## Rh(C2H4)2Cp adsorbed on Al/Rh-terminated RhAl(110)
rev-vdW-DF2 results
remark: this method missed its lab check on binding energies
ΔG of adsorption at 200 °C and a pressure of 10 Pa, harmonic adsorbate model: 0.55 eV
ΔG of adsorption at 300 °C and a pressure of 10 Pa, harmonic adsorbate model: 0.81 eV
ΔG of adsorption at 400 °C and a pressure of 10 Pa, harmonic adsorbate model: 1.07 eV

## reaction Al(N(CH3)2)2(iPr-amd)* → Al(N(CH3)2)2* + iPr-amd* on Al/Ni-terminated NiAl(110), iPr-amd: N,N'-diisopropylacetamidinate
RPBE//rev-vdW-DF2 results
remark: this method puts whole depositions too far uphill
energy of reaction with all species adsorbed separately: 0.06 eV

## 4H-silicon carbide, W_i, N↑ − N↓ equivalent to 0 μB at q = +2 and 1 μB at q = +1
HISS + one-dimensional multiphonon theory with HSE06 coupling results
remark: depends on where the coupling is taken; such values missed their lab check badly, and real capture can be far faster
direct multiphonon-emission cross section for valence-band hole capture at 300 K, q = +1: 1.2e-23 cm²

## hexagonal La2O3 [P-3m1], Mn on La's site, net spin 2 μB at charge +2 and 3 μB at charge +1
HISS results
remark: one charge is never the lowest (negative U); the host also self-traps holes; such values missed their lab check
vertical PL energy, valence band hole captured by the defect at q = +1: 0.12 eV
vertical optical transition energy for hole ionization at q = +2: 3.32 eV

## polar orthorhombic (Pca21) ZrO2 with Ti on 6.25% of the cation sites, (111) film with ε_xx = ε_yy = +2% in the film plane, one Zr30Ti2O64 SQS supercell, all polar units switched together via the tetragonal phase
DFT-PBEsol results
remark: not checked against measurements
polarization switching barrier: 32.0 meV per formula unit
energy difference between the reversed and initial states at fixed dopant positions: 7.5 meV per formula unit
P_s = ΔP/2 along the c axis: 46.2 μC cm⁻²

## dangling bond on a Si atom back-bonded to three Si, near the interface between SiO2 and Si-strained Si0.75Ge0.25(001), 0.8 Å into the Si0.75Ge0.25 from interface 2, total charge 0, reaction: Si• + HF → Si-F + H
LC-ωPBE results
remark: one path at one site in one model; the released atom ends up bonded, not free; the products have a lower arrangement; not checked against measurements
reverse barrier: 1.56 eV
reaction energy: -0.27 eV

## amorphous InGaZnO_x (In/Ga/Zn molar ratio 2/2/1), O atom (bonded to 2 In and 1 Ga; 3.53 Å from the defect) at interstitial H (charge +1; as a hydroxyl; nearest metals Ga at 2.5 Å, Ga at 2.5 Å, In at 2.6 Å, Ga at 2.7 Å and In at 3.1 Å)
DFT-r2SCAN results
remark: not checked against measurements; a learned potential made the glass; without the cell's charged background, about 0.2 eV higher per unit of positive charge; with the core hole its sign may differ
initial-state oxygen 1s core-electron binding energy minus its mean value in the film without defects: -0.51 eV
ΔE_B(O 1s, initial state) with respect to the same site in the defect-free cell: 0.18 eV

## (100)-oriented δ-ZnCl2 surface, reaction Zn* + 2 Cl* + 2 N2H4(g) → Zn vacancy + ZnCl2(N2H4)2(g) at a top Zn atom (originally bonded to 4 Cl), surface unit cell of 1.82 nm²
RPBE//r2SCAN+rVV10 results
remark: not checked against measurements
overall reaction energy per atom removed: -0.06 eV

## Al-doped m-Hf0.5Zr0.5O2 (P21/c), 12.5 cat% Al, with 3.12% compensating O vacancies, zero external stress, random alloy modelled by one Hf14Zr14Al4O62 SQS
DFT-PBEsol results
remark: not checked against measurements
shortest axis of the pseudocubic unit cell: 5.051 Å
intermediate axis length of the pseudocubic unit cell: 5.162 Å
maximum pseudocubic lattice parameter: 5.240 Å

## Si36N22C28H54 model of a-SiCN:H at 39 at% H, reaction Si-CH3 + CH3OH → Si-OCH3 + CH4 of one molecule with one Si-CH3 bond, site-averaged over 3 representative bonds
rev-vdW-DF2 on r2SCAN+rVV10 geometries results
remark: barely checked against measurements; the glass is a bond-switching model; probably about 0.2 eV too low, to judge by coupled cluster on molecules
TS energy (relative to the isolated molecule and bare glass): 1.73 eV
ΔE‡ relative to the molecule's lowest minimum beside the bond: 2.31 eV

## substrate-free film with 6 layers of cations cut parallel to (100) from a theta-phase Al2O3 crystal (C2/m), indexed on a 11.8 × 2.9 × 5.6 Å cell, 2×1 cell, with 1 × (O added as a peroxide) on each face per 33 Å² cell
r2SCAN+rVV10 results
remark: not checked against measurements; the k-mesh can miss a band edge
electron affinity measured from the bulk E_C to the mean of the two surface vacuum levels: 1.81 eV

## (100) boundary between ferroelectric domains with polarizations 180° apart in tetragonal PbTiO3, +2% in-plane biaxial strain, polar axis out of plane
HSE06 on r2SCAN+rVV10 geometries results
remark: not checked against measurements; the domains themselves are metastable; the cell's two walls may interact; a lower form on the path isn't counted
σ_DW: 125.4 mJ/m²

## clean W(110) surface, reaction Hf(NO3)4 → HfN4O12* (with its ring open) at a full inhibitor layer of aniline (bound by aniline → C6H6N* + ½ H2; 2.0 per nm²), less one molecule per cell,, in-plane cell area 1.48 nm², pressure of the gas 10 Pa
transition-state theory on rev-vdW-DF2//r2SCAN+rVV10 results
remark: not checked against measurements; an upper limit; other bonds change too; the adsorbed precursor is ionized, so this holds only at about one per cell; with estimated vibrations
log10 of the net turnover frequency in s⁻¹ at 150 °C, neglecting competing reactions: 4.1
log10 of the net turnover frequency in s⁻¹ at 250 °C, neglecting competing reactions: 4.0
log10 of the net turnover frequency in s⁻¹ at 350 °C, neglecting competing reactions: 4.0

## the reaction cyclo[CCCH2CHCHCHCH2CH]* → cyclo[CCCH2CHCHCCH2CH]* + H* on Rh(211)
rev-vdW-DF2 results
remark: this method missed its lab check
E_TS − E_IS, with the adsorbed reactant as initial state: 0.96 eV

## (100) crystal plane of beta-phase ZrF4, as a surface, reaction Zr* + 4 F* + 2 SiH4(g) → Zr vacancy + ZrH2F2(g) + 2 SiH3F(g) at a top Zr atom (originally bonded to 6 F), surface unit cell of 1.54 nm²
RPBE//r2SCAN+rVV10 results
remark: r2SCAN+rVV10 missed its lab check on which materials etch
overall reaction energy per atom removed: 3.05 eV

## pair of identically oriented InSe monolayers stacked as AbbA BccB, biaxial strain of -4%, stacking sequence read from the bottom up, capital letters denote anions
HSE06 on r2SCAN+rVV10 geometries results
remark: not checked against measurements
computed band gap: 2.6 eV

## CCC* → C2* + C* on Mo(321)
rev-vdW-DF2 results
remark: not checked against measurements
energy of reaction with all species adsorbed separately: -0.41 eV

## atomic oxygen on the bare Nb(110) surface, areal density of adsorbates: 0.81 nm⁻²
r2SCAN+rVV10 results
net Bader charge of the adsorbate: -1.24 e
change in work function on adsorption (ΔΦ): -0.07 eV
modulus of the adsorbate's Hirshfeld-projected spin magnetic moment: 0.00 μ_B

## gaseous TeI, name: tellurium monoiodide
binary-encounter-Bethe (BEB) theory on Hartree-Fock orbitals with an ωB97M-V threshold results
remark: not checked against measurements
peak total electron-impact ionisation cross-section: 10.7 Å²
energy of the electron-impact ionisation cross-section maximum: 51 eV

## unsupported 6-cation-layer ZrO2 (001) slab cleaved from the centrosymmetric orthorhombic Pbcn phase, planes indexed using lattice constants 5.0, 5.6, 5.2 Å, after adsorption of 2 H2O on each face of the 28 Å² cell
HSE06 on r2SCAN+rVV10 geometries results
remark: not checked against measurements; the Pbcn crystal isn't quite a minimum; it may have no barrier to the lower form; sensitive to the arrangement of H; only metastable; the k-mesh can miss a band edge
VBM depth below the mean vacuum level of the two faces: 7.64 eV
electron affinity referenced to the mean vacuum level of the two surfaces: 1.59 eV
computed band gap (counting any surface states): 6.0 eV

## rutile-type TiO2 with 2 substitutional Y on the Ti sublattice and 1 vacancy on the O sublattice per 16-formula-unit cell, lowest in energy of the arrangements tried, cell shape and volume relaxed, space group P1
r2SCAN+rVV10 results
remark: not checked against measurements; the rutile cell is partly reconstructed; the rutile cell can't hold a distortion that may lower it
oxygen character of the valence-band-edge states: 0.98
Ti contribution to the conduction band minimum: 0.93
O contribution to the conduction band minimum: 0.06

## free pair of neutral germanium and ruthenium atoms, lowest electronic state found, unrestricted calculation
scalar-relativistic r2SCAN results
remark: spin-contaminated, so the true ground state's may differ
number of excess majority-spin electrons at a distance of 0.3 Å: 0.00

## amorphous InGaZnO_x (In/Ga/Zn molar ratio 2/1/1), Ga atom (bonded to 4 O; 3.59 Å from the defect) at an O vacancy holding two H (charge 0; as two H on metals; the missing O was bonded to 2 Ga and 1 Zn; nearest metals Ga at 1.9 Å, Zn at 1.9 Å, Ga at 2.2 Å, Ga at 2.8 Å and In at 3.6 Å)
HSE06 on r2SCAN geometries results
remark: such values missed their lab check; a learned potential made the glass; includes a lasting rearrangement of the glass; the sign means little, as η is near 1
⁷¹Ga quadrupolar coupling constant C_Q: 23.7 MHz

## cleavage of the silicon–chlorine bond by aqueous F⁻ on a halogen-etched silicon surface modeled as a Si(SiH3)3–Cl cluster, 1 M etchant, 2 more waters treated explicitly, associative channel
B3LYP-D4/C-PCM results
remark: this method missed its lab check; rough, as its top isn't a saddle
increase in Gibbs energy at 25 °C across the pair of points setting the barrier in ωB97M-V: 32.8 kJ/mol